At the DFT-HSE06 level, sodium azide (NaN3) (R-3m) shows a computed min. direct gap of 5.81 eV.

At the DFT-HSE06 level, CsKPdSe2 (Pmmn) shows a computed min. direct gap of 2.46 eV.

At the DFT-HSE06 level, Hf2O7Rb2Sn (P-1) shows a computed min. direct gap of 4.99 eV.

At the DFT-HSE06 level, Na2O2 (P6/m) shows a computed min. direct gap of 2.88 eV.

According to DFT-HSE06, tin disulfide (SnS2) (Pnnm) has a computed min. direct gap of 1.00 eV. In the lab, SnS2 (CdI2 type (C6), P-3m1) shows a smallest direct gap of 2.88 eV (direct transition, optical absorption).

According to DFT-HSE06, ordered Cs0.5Na0.5VO3 (C2/c) has a computed min. direct gap of 4.80 eV.

According to r2SCAN+rVV10, KNbCl6 (F-43m) has a computed min. direct gap of 2.33 eV.

At the DFT-HSE06 level, alpha-gallium germanium telluride shows a computed min. direct gap of 0.87 eV.

According to DFT-HSE06, Rb2NaTlF6 (Fm-3m) has a computed min. direct gap of 5.68 eV.

At the DFT-HSE06 level, GaH4Rb (F-43m) shows a computed min. direct gap of 6.09 eV.

According to DFT-HSE06, H4Na2O6 (C2/m) has a computed min. direct gap of 4.50 eV, a mass density of 1.62 g/cc and an energy above the convex hull of competing phases of 225 meV per atom.

At the DFT-HSE06 level, HgNbO3 (P21/c) shows a computed min. direct gap of 3.11 eV.

At the DFT-HSE06 level, LiN2P (I-42d) shows a computed min. direct gap of 6.01 eV.

According to DFT-HSE06, Pb2B2O5 (C2/c) has a computed min. direct gap of 3.23 eV.

At the DFT-HSE06 level, aluminum bromide (AlBr3) (P21/c) shows a computed min. direct gap of 5.23 eV.

According to DFT-HSE06, CaI4Si (P21/m) has a computed min. direct gap of 2.83 eV.

At the DFT-HSE06 level, FeGa2Te4 (I-4) shows a computed min. direct gap of 1.84 eV.

According to DFT-HSE06, AgAsMoO6 (P21/c) has a computed min. direct gap of 3.14 eV.

At the DFT-HSE06 level, BiF6OTa (P21) shows a computed min. direct gap of 6.12 eV and a computed Eg^SOC of 5.05 eV.

At the DFT-HSE06 level, As2Au3Na3 (R-3m) shows a computed min. direct gap of 0.42 eV.

According to DFT-HSE06, LiBaCd3P3 (R3m) has a computed min. direct gap of 1.48 eV.

At the DFT-r2SCAN level, AuGaSe4Si (I-4) shows a computed min. direct gap of 1.57 eV.

At the r2SCAN+D4 level, ClF6OV (Pm) shows a computed min. direct gap of 3.74 eV.

According to DFT-HSE06, AuNaS (Cmcm) has a computed min. direct gap of 3.22 eV.